Calculated properties

| compound | symmetry | method | remark | formation energy [eV/atom] |
|---|---|---|---|---|
| rhombohedral AlGa4N2Sb3 | R3m, No. 160 | PET-MAD-S 1.6 (machine-learned potential) | - | 0.09 |
| tetragonal Ag3Pd | I4/mmm, No. 139 | RPA@r2SCAN | - | -0.05 |
| Ba2CaH6 | P-3m1 | revTPSS | - | -0.60 |
| Mo3Ir | P2/m | AM05 | doubtful: it includes the strain energy of another functional's geometry | 0.05 |
| orthorhombic CaSrSb2O4Cl2 | Amm2, No. 38 | optB86b-vdW | - | -2.32 |
| tetragonal HfGeO4 | P-42_1m, No. 113 | r2SCAN | - | -2.70 |
| tetragonal AlZr2 | I4/mcm, No. 140 | r2SCAN+SOC | - | -0.37 |
| orthorhombic HgSn3S4 | Cmmm, No. 65 | HSE06 | - | -0.26 |
| tetragonal Si3GeSn2 | I-4m2, No. 119 | PBEsol | - | 0.13 |
| tetragonal Sr2LiNS | P4/mmm, No. 123 | LDA | - | -1.30 |
| monoclinic InScCs2Te4 | C2, No. 5 | LDA | - | -0.94 |
| monoclinic GaIn3S4Te2 | Cm, No. 8 | SevenNet-0 (machine-learned potential) | - | -0.47 |
| monoclinic HgK2Br3Cl | Cm, No. 8 | r2SCAN | - | -1.50 |
| cubic GaCuIr2 | Fm-3m, No. 225 | MS0 | - | -0.11 |
| tetragonal Zn2RuLa3 | P4/mmm, No. 123 | BEEF-vdW | - | -0.29 |
| orthorhombic Ag2SrGeS4 | I222, No. 23 | r2SCAN | - | -0.91 |
| NaAu2Cl3 | I4/mmm | r2SCAN | - | -0.66 |
| Cu2AuSn2 | P3m1 | WC | doubtful: it includes the strain energy of another functional's geometry | -0.02 |
| trigonal WAl2O6 | P-31m, No. 162 | LDA | - | -3.04 |
| tetragonal InSc2CuN | P4/mmm, No. 123 | HSE06 | - | -0.78 |
| rhombohedral CrCoO3 | R-3, No. 148 | HSE06 | - | -1.82 |
| monoclinic Zn3HgTeS3 | Cm, No. 8 | PET-OMAD-S (machine-learned potential) | - | -0.54 |
| tetragonal TiRb2Cl4Br2 | I4/mmm, No. 139 | rSCAN | doubtful: it includes the strain energy of another functional's geometry | -2.00 |
| LuOsH6 | R-3m | MACE-MPA-0 (machine-learned potential) | - | -0.22 |